NaBaZrNbO$_{6}$ (space group F$\bar{4}$3m), neutral $\mathrm{Na_{i}}$ defect, supercell of 30 atoms
functional: r2SCAN
maximum host-atom displacement Δr$_{max}$: 1.080 Å

Ti$_{3}$RuPd$_{4}$ (space group P4/mmm), neutral $\mathrm{O_{i}}$ defect, supercell of 32 atoms
functional: r2SCAN
maximum host-atom displacement Δr$_{max}$: 0.293 Å

Ge2C (space group I41/amd), neutral O interstitial, 30-atom cell
functional: r2SCAN
maximum host-atom displacement Δr$_{max}$: 0.788 Å

Cs$_{2}$AuBi (space group Cmcm), neutral $\mathrm{v_{Cs}}$ defect, supercell of 32 atoms
functional: r2SCAN
maximum host-atom displacement Δr$_{max}$: 0.673 Å

potassium metatantalate (KTaO$_{3}$) (space group C2/m), neutral $\mathrm{Li_{i}}$ defect, supercell of 30 atoms
functional: HSE06
maximum host-atom displacement Δr$_{max}$: 0.298 Å

AgCu$_{2}$AsS$_{4}$ (space group I$\bar{4}$2m), neutral $\mathrm{H_{i}}$ defect, supercell of 40 atoms
functional: r2SCAN
maximum host-atom displacement Δr$_{max}$: 0.819 Å

YCuZnAl$_{2}$ (space group I4mm), neutral $\mathrm{Y_{i}}$ defect, supercell of 25 atoms
functional: r2SCAN
maximum host-atom displacement Δr$_{max}$: 1.368 Å

ordered CdS$_{0.75}$Se$_{0.25}$ (space group Pm), neutral $\mathrm{Cd_{i}}$ defect, supercell of 32 atoms
functional: r2SCAN
maximum host-atom displacement Δr$_{max}$: 0.211 Å

NbGeAs (space group P4/nmm), neutral $\mathrm{Ge_{i}}$ defect, supercell of 24 atoms
functional: r2SCAN
maximum host-atom displacement Δr$_{max}$: 0.328 Å

Ni$_{2}$AuSn$_{4}$ (space group R$\bar{3}$m), neutral $\mathrm{Ni_{i}}$ defect, supercell of 28 atoms
functional: r2SCAN
maximum host-atom displacement Δr$_{max}$: 0.122 Å

CaCuSb (space group P6$_{3}$/mmc), neutral $\mathrm{H_{i}}$ defect, supercell of 24 atoms
functional: r2SCAN
maximum host-atom displacement Δr$_{max}$: 0.266 Å

Ta2V2CN3 (space group P3m1), neutral H interstitial, 32-atom cell
functional: r2SCAN
maximum host-atom displacement Δr$_{max}$: 0.143 Å

ordered CdS$_{0.2}$Te$_{0.8}$ (space group Cm), neutral $\mathrm{H_{i}}$ defect, supercell of 30 atoms
functional: r2SCAN
maximum host-atom displacement Δr$_{max}$: 0.657 Å

Y$_{8}$GaAl$_{2}$ (space group P$\bar{1}$), neutral $\mathrm{Al_{i}}$ defect, supercell of 33 atoms
functional: r2SCAN
maximum host-atom displacement Δr$_{max}$: 0.850 Å

ordered Ba$_{0.5}$Sr$_{0.5}$Al$_{2}$O$_{4}$ (space group Imm2), neutral $\mathrm{O_{i}}$ defect, supercell of 28 atoms
functional: r2SCAN
maximum host-atom displacement Δr$_{max}$: 1.090 Å

WCl$_{3}$Br (space group Immm), neutral $\mathrm{Br_{i}}$ defect, supercell of 30 atoms
functional: r2SCAN+D3(BJ)
maximum host-atom displacement Δr$_{max}$: 2.564 Å

NbMo6 (space group R-3), neutral O interstitial, 35-atom cell
functional: r2SCAN
maximum host-atom displacement Δr$_{max}$: 0.354 Å

LiBaP (space group P6$_{3}$/mmc), neutral $\mathrm{F_{i}}$ defect, supercell of 24 atoms
functional: r2SCAN
maximum host-atom displacement Δr$_{max}$: 0.408 Å

Ca$_{2}$ScAg$_{3}$ (space group P4/mmm), neutral $\mathrm{Sc_{i}}$ defect, supercell of 24 atoms
functional: r2SCAN
maximum host-atom displacement Δr$_{max}$: 1.258 Å

Fr$_{2}$CuF$_{6}$ (space group Fm$\bar{3}$m), neutral $\mathrm{F_{i}}$ defect, supercell of 36 atoms
functional: r2SCAN
maximum host-atom displacement Δr$_{max}$: 0.045 Å

PdAg$_{5}$Sn$_{2}$ (space group P3m1), neutral $\mathrm{Sn_{i}}$ defect, supercell of 32 atoms
functional: PBEsol
remark: doubtful: the cell, or its vacuum, may be too small for this result
maximum host-atom displacement Δr$_{max}$: 1.522 Å

Cr$_{3}$CAs (space group Cmcm), neutral $\mathrm{v_{Cr}}$ defect (15-fold site), supercell of 30 atoms
functional: PBEsol
remark: not the ground state; doubtful
maximum host-atom displacement Δr$_{max}$: 0.126 Å

ordered Ga$_{0.8}$Al$_{0.2}$P$_{0.8}$As$_{0.2}$ (space group I$\bar{4}$), neutral $\mathrm{F_{i}}$ defect, supercell of 30 atoms
functional: r2SCAN
maximum host-atom displacement Δr$_{max}$: 0.107 Å

YNb2Ru3 (space group P4/mmm), neutral Nb interstitial, 24-atom cell
functional: r2SCAN
maximum host-atom displacement Δr$_{max}$: 0.887 Å

Ta5Pd (space group P4/mmm), neutral He interstitial, 24-atom cell
functional: r2SCAN
maximum host-atom displacement Δr$_{max}$: 0.311 Å

Ca$_{2}$TiO$_{4}$ (space group Fddd), neutral $\mathrm{Xe_{i}}$ defect, supercell of 28 atoms
functional: r2SCAN
maximum host-atom displacement Δr$_{max}$: 2.744 Å

Rb$_{2}$KTlI$_{4}$ (space group P2/m), neutral $\mathrm{Li_{i}}$ defect, supercell of 32 atoms
functional: HSE06
maximum host-atom displacement Δr$_{max}$: 1.390 Å

TaPtTe$_{5}$ (space group Cmcm), neutral $\mathrm{H_{i}}$ defect, supercell of 42 atoms
functional: r2SCAN+D3(BJ)
maximum host-atom displacement Δr$_{max}$: 0.099 Å

Y$_{6}$RuI$_{10}$ (space group P$\bar{1}$), neutral $\mathrm{I_{i}}$ defect, supercell of 34 atoms
functional: HSE06
maximum host-atom displacement Δr$_{max}$: 1.226 Å

BaPt$_{3}$Cu$_{2}$ (space group P6/mmm), neutral $\mathrm{H_{i}}$ defect, supercell of 36 atoms
functional: r2SCAN
maximum host-atom displacement Δr$_{max}$: 0.082 Å

Ca$_{3}$Cu$_{2}$O$_{5}$ (space group Immm), neutral $\mathrm{O_{i}}$ defect, supercell of 50 atoms
functional: r2SCAN
maximum host-atom displacement Δr$_{max}$: 0.239 Å

Ba$_{2}$MgSbO$_{6}$ (space group Fm$\bar{3}$m), neutral $\mathrm{Sb_{i}}$ defect, supercell of 30 atoms
functional: r2SCAN
maximum host-atom displacement Δr$_{max}$: 1.850 Å